Crystal; Space group; Case; Theory; Remark; Ionization potential [eV]
AsSe₂; -; 2D slab; r²SCAN+D3(BJ)-ATM; -; 5.19
Ca₄BiTe₂Br(1 0 0) surface; I4/mmm; 12.5 Å thick; rev-vdW-DF2; -; 4.41
Te₂As₂S; -; 2D slab; r2SCAN; doubtful: the k-points may have missed a band edge, or a crossing of bands; 5.43
KTlSe2; I4/mcm; (100) surface, 12.0 Å film; HSE12s+SOC; -; 6.15
half-Heusler VRuSb; F-43m; (110) surface, 12.7 Å film; HSE06; -; 4.68
CuAlSe₂(1 0 1) surface; P4₂/m; 16.7 Å thick; PBEsol+D3(BJ); -; 5.74
YHBrI; R3m; 2D slab, 2-layer; LDA; doubtful; 6.52
HfSn₄S₉Se; -; neutral S vacancy defect (site 2 of 9) in a sheet, calculated in a cell of 30 atoms; N12-SX; -; 5.83
La₂GaN₃(0 0 1) surface; C2/c; 11.9 Å thick; LDA; -; 4.24
ordered Cd₀.₄Hg₀.₆S₀.₂Te₀.₈(0 1 0) surface; Cm; 4.5 Å thick; PBEsol; -; 5.25
Mg2CdZn2Se5; I-4m2; (100) surface, 6.2 Å film; r2SCAN; -; 5.82
ordered InP₀.₇₅As₀.₂₅; -; film with its surfaces parallel to the (11-20) planes, roughly 10 Å in thickness, corresponding to a {110} face of the cubic parent; BEEF-vdW; -; 5.36
Rb₂SrSn₂Se₄(0 1 0) surface; C2/m; 8.4 Å thick; r2SCAN; -; 4.26
Sr₂HgAsSb(0 1 0) surface; Cmc2₁; 16.7 Å thick; r2SCAN; -; 2.70
CaAlSi(1 0 0) surface; I4₁md; 4.2 Å thick; BEEF-vdW; -; 3.38
Na₅HCl₄(11-20) surface; R-3m; 5.8 Å thick; PBEsol; -; 4.71